Simulation summary

Crystal, System, Theory, Remark, Integrated s spin density within the atom's PAW sphere [electrons], p-orbital spin population in the atom's PAW sphere [electrons], nd↑ − nd↓ in the atom's PAW sphere [electrons]
amorphous oxide with a metal composition of In:Ga:Zn = 1:1:4, "Zn atom (neighbours O at 1.95, 1.96 and 1.98 Å; nearest metal Zn at 2.72 Å; 1.78 Å from the defect) with the most spin in its sphere at an O vacancy (charge +1; the missing O was bonded to 4 Zn; nearest metals Zn at 1.8 Å, Zn at 2.1 Å, Zn at 3.1 Å, Zn at 3.2 Å and In at 3.4 Å)", HSE06 on r²SCAN geometries, a learned potential made the glass; it may ionize in a larger cell; this form is never the stable one in HSE06, 0.067, 0.053, 0.006